DFT results

Sr2TiPbO6 (R-3) by HSE06 → calculated smallest direct gap 3.424 eV, hole mass (harmonic mean over directions) 0.949 m_e